Calculated properties

We ran DFT (r2SCAN) on CaMgS$_2$ (Cmcm, No. 63) and found that its V/N is 22 Å³/atom.